Calculated properties

Compound; Symmetry; Functional; Remark; Result
HfSe2S; P2_1/m; vdW-DF-cx; -; ΔHf -1.15 eV atom⁻¹
Cu2ZnSiTe3S; Cm; r²SCAN; -; bulk modulus B 62 GPa
RbPrSiSe4; P2_1; r2SCAN+rVV10; 4f moments left out; total magnetic moment per atom 0.00 μB per atom
YTiRuO6; Pmn21; r²SCAN; -; "max. atomic moment 1.34 μ_B; magnetization 0.00 T; min(E_non-FM) − EFM -146 meV per magnetic atom"